Compound & Space group & System & Method & Remark & Result \\
\hline
hexagonal ZrVB4 & P6/mmm & - & PBEsol & - & D(E) averaged from about 0.2 eV below to about 0.2 eV above EF 0.309 states/eV per atom; Drude ħω_p (rms average over x, y and z) 5.751 eV; unscreened plasma energy in the basal plane 6.071 eV; Drude plasma energy ħω_p along the c axis 5.049 eV; direction-averaged ρλ 9.103 10⁻¹⁶ Ω m²; basal-plane ρλ 8.216 10⁻¹⁶ Ω m² \\
rhombohedral KRhF6 & R-3 & at 20 GPa & PBEsol & without LO-TO splitting & highest-frequency Γ mode without LO–TO splitting 687 1/cm \\